Calculated properties

At the r2SCAN ΔSCF on r2SCAN+rVV10 geometries level, a surface O atom (bonded to H and 3 Mg, and to Mg of the adsorbate; 0.1 Å above the adsorbate-free surface's top heavy atom; one of 2 alike) beside the adsorbed product of the step O-Mg(C5H5)* + O3 → O-Mg(C5H5O3)* (earlier: MgCp2 binds at O-H and loses Cp as CpH) on MgO with a hydroxylated (111) face carrying bridging OH at an areal density of 13.1 nm⁻² (adsorbate coverage of 1.09 per nm²) (remark: its lab check passed, but had no case like this; the product may have lower forms) shows a core-level O 1s binding energy (from the vacuum level of the adsorbate-free surface, calibrated to one measured line) of 534.45 eV, a core-level O 1s binding-energy shift (relative to the substrate's own line) of 2.22 eV, an initial-state part of the O 1s shift (relative to the substrate's own line) of 1.67 eV and a final-state (screening) part of the O 1s shift (relative to the substrate's own line) of 0.55 eV.